First-principles data

## tetragonal Ba1 Ca2 O1 P2 Sr1 in I4mm
PBEsol results
remark: without LO-TO splitting
highest Γ-point phonon frequency: 389 cm^-1

## hexagonal Mo2 Ru3 W1 in P-6m2
PBEsol results
E_form: 0.08 eV/atom

## C5H4I2OS2 in C2/c
LDA results
electron band mass: 0.99 m_0

## orthorhombic Ag1 La1 S2 Se1 Sr1 in Cmcm
PBEsol results
average volume per atom: 25.3 Å³ per atom

## hexagonal tantalum mononitride (TaN) in P6_3/mmc, under 1.5 GPa
r2SCAN results
calculated bandgap energy: 0.00 eV
experimental value: TaN (ε, hexagonal B35) at ambient pressure: band gap 0 eV (a metal, no gap)

## monoclinic As2 Ni1 Sr1 Ti1 in C2
MACE-MPA-0 (machine-learned potential) results
E_form: -0.79 eV/atom

## BaSrAu3 in Amm2, at 4 GPa
r2SCAN results
calculated bandgap energy: 0.00 eV

## monoclinic Bi1 Cd1 I1 in P2_1/m
LDA results
calculated bandgap energy: 0.50 eV

## monoclinic Br6 C6 in P2_1/c
r2SCAN+D3(BJ) results
average volume per atom: 21.0 Å³ per atom

## trigonal Pt1 S6 Se2 Zr3 in P3m1, ε_biax = -3% in the (0001) plane
HSE06+D3 results
lattice parameter a: 3.548 Å
c lattice constant: 24.39 Å
density: 5.116 g/cm^3
average nearest-neighbor distance ⟨dNN⟩: 2.509 Å
shortest Se nearest-neighbour distance: 2.457 Å
longest Se–X distance (X = first-shell neighbor): 2.648 Å

## HfZr4Zn5 in P4/mmm, +1.6% uniaxial strain along [100]
r2SCAN+SOC results
density of electronic states g(E) within roughly 0.2 eV on either side of the Fermi level: 0.254 states/eV per atom

## rhombohedral C4 Cr1 Ti1 V2 in R3m, ε_biax = -0.75% in the (0001) plane
PET-OMat-S (machine-learned potential) results
average volume per atom: 9.0 Å³ per atom

## trigonal Ba3 Nb1 O9 Ta1 Zn1 in P3m1, keeping the Sr3ZnTaNbO9 lattice
HSE06 results
average nearest-neighbor distance ⟨dNN⟩: 2.124 Å
⟨dNN⟩ (Ba site, 12-fold coordination): 2.841 Å

## tetragonal Ge1 Li8 in I4/mmm
r2SCAN results
density: 1.344 g/cm^3

## rhombohedral Al5 As4 B2 Bi3 in R3m, under 2 GPa
PBEsol results
average volume per atom: 22.9 Å³ per atom

## monoclinic Fe2 O7 V2 in C2/c
SOGGA results
calculated bandgap energy: 0.00 eV

## tetragonal Ge2 Ti1 W5 in P-4m2, under 12 GPa
r2SCAN-L results
calculated bandgap energy: 0.00 eV

## tetragonal ordered Hg0.25Zn0.75Se in I-42m
r2SCAN results
remark: without LO-TO splitting
highest Γ-point phonon frequency: 226 cm^-1

## cubic Co1 Cr1 Mn2 in Fm-3m, ε_biax = +1.6% in the (110) plane
PBEsol+DMFT results
largest local d moment surviving at long times in the paramagnet: 1.775 μB
largest instantaneous d-shell moment m_inst: 2.611 μB
quasiparticle mass enhancement: 3.206

## NdPd2Pb2 in I4/mmm
HSE06 results
remark: not the ground state; doubtful: the cell isn't fully relaxed
calculated bandgap energy: 0.00 eV

## tetragonal tantalum(IV) oxide (TaO2) in I4_1/a, sheared by +3% between the [110] and [001] axes
r2SCAN results
electron band mass: 1.37 m_0

## Co2Ni2AgAl5 in P2/m, at 4 GPa
r2SCAN results
lattice parameter a: 6.481 Å
unit cell dimension b: 2.794 Å
c lattice constant: 6.682 Å
density: 6.563 g/cm^3
average nearest-neighbor distance ⟨dNN⟩: 2.459 Å
shortest Al nearest-neighbour distance: 2.414 Å

## triclinic C30H15IN9 in P1, under 2 GPa
rVV10 results
longest I–X distance (X = first-shell neighbor): 2.102 Å
relative change in volume ΔV/V0: -10.67 %

## BaNiGe2 in Cmcm
SevenNet-l3i5 (machine-learned potential) results
E_form: -0.49 eV/atom

## tetragonal Au2 Fe1 Mn5 N2 in I4/mmm
PET-OMat-S (machine-learned potential) results
remark: without LO-TO splitting
highest Γ-point phonon frequency: 588 cm^-1

## BaCuAsF in P4/nmm
PET-MAD-S 1.6 (machine-learned potential) results
remark: without LO-TO splitting
highest Γ-point phonon frequency: 262 cm^-1

## Mg2PbSnSe4 in P2/m
PET-OMat-S (machine-learned potential) results
average volume per atom: 25.0 Å³ per atom

## orthorhombic Co2 Fe1 Mn1 Ni4 in Pmm2, -4.5% (001) biaxial strain, out-of-plane dimension fixed
r2SCAN results
magnetization M: 1.52 μ_B/atom

## orthorhombic Al1 Pd5 in Cmmm
EAM (force field) results
average volume per atom: 15.0 Å³ per atom

## orthorhombic As1 Cs2 Tl1 in Amm2
CAM-B3LYP results
calculated bandgap energy: 2.88 eV

## rhombohedral Bi1 Lu1 O2 in R-3m
r2SCAN results
average volume per atom: 17.6 Å³ per atom

## orthorhombic ordered Cd0.25Zn0.75Se0.25Te0.75 in Amm2
PBEsol results
softest optical mode frequency at q = 0 (negative if unstable): 26.29 cm^-1